Calculated properties

According to r2SCAN, HfZr2SiO8 [Amm2] (on the lattice of HfZr2TiO8) has an electron effective mass of 0.80 m_e.
At the LDA level, cadmium telluride [P6₃/mmc] shows a density of 6.249 g/cm³, a mean distance to the nearest neighbour of 2.782 Å, a lattice constant a of 4.818 Å, a lattice constant c of 6.344 Å and a mean distance from the Cd site to its 3 nearest neighbours of 2.782 Å. In experiments on CdTe (phase not stated), the density is 5.87 g/cm³ (4 K).